Simulation summary

Ag5NpS5 in C2/m, No. 12
functional: r²SCAN
nearest-neighbour Ag–S distance: 2.35 angstrom
nearest-neighbour Np–S distance: 2.66 angstrom